Formula	Space group	Theory	Average volume per atom [A^3/atom]
CaRe4Si2	Pnnm	DFT-r2SCAN	16.0